Simulation summary

## orthorhombic Mo$_{3}$Pd$_{13}$ [Amm2, #38], (111) slab
RPBE results
remark: on the MoPd3 side of (111), next to Mo
barrier to splitting adsorbed H2 in RPBE: 0.03 eV
transition-state energy for splitting H2 in RPBE: -0.25 eV